First-principles data

According to r2SCAN, AuCuBa6 in P-31c, trigonal has a nearest-neighbour Ba–Cu distance of 3.26 Å and a nearest-neighbour Ba–Au distance of 3.28 Å. According to r2SCAN+rVV10, InSiSe3 in P-31m, trigonal has an electric field gradient (EFG) V_zz at selenium nuclei of 18.1 ×10²¹ V/m² and a quadrupole asymmetry parameter for selenium of 0.07. At the r2SCAN level, B2 CaO shows a nearest-neighbour Ca–O distance of 2.51 Å. According to r2SCAN+U, CrInScF6 in C2, monoclinic has an electron effective mass along an axis tilted 20 degrees from [101] of 4.3 mₑ, an electron effective mass along an axis tilted 21 degrees from [10−1] of 15 mₑ and an effective mass of electrons along the crystallographic b axis of 21 mₑ. At the r2SCAN+U+rVV10 level, Mo3SeCl7 in Cm, monoclinic shows a nearest-neighbour Mo–Cl distance of 2.39 Å and a nearest-neighbour Mo–Se distance of 2.49 Å. At the r2SCAN+rVV10 level, TiUNa2Te4 in P2/m, monoclinic shows a nearest-neighbour Ti–Te distance of 2.92 Å, a nearest-neighbour U–Te distance of 3.06 Å and a nearest-neighbour Na–Te distance of 3.11 Å. According to r2SCAN, CuPd14Sc in P4/mmm, tetragonal has an atomic volume of 15 Å³/atom. According to r2SCAN+rVV10, C14H8Cl2N4O2 in C2/m, monoclinic has an E_hull of 343 meV per atom, an energy of cohesion of 5.22 eV/atom and a volumetric mass density of 1.65 g/cm^3. At the r2SCAN+U level, TiCr2MnO6 in R3, rhombohedral shows an opposite-spin valence band edge below the VBM of 0.50 eV and a conduction band edge splitting ΔE_c between spin channels of 0.02 eV. At the r2SCAN+rVV10 level, C2H8AsNO6 in P21/c, monoclinic shows a m_e* (5° from [100]) of 0.67 mₑ, an effective mass of electrons along the crystallographic b axis of 0.88 mₑ and a m_e* (5° from c*) of 1.3 mₑ. According to r2SCAN+U+rVV10, MnC4H4O4·4H2O in P-1 has a saturation magnetic polarisation J_s of 0.29 T. At the r2SCAN level, Y3Ni2In4 in P-6 shows an imaginary part of the dielectric constant due to interband transitions at 3 eV of 16 and an imaginary part of the dielectric constant due to interband transitions at 5 eV of 7.1.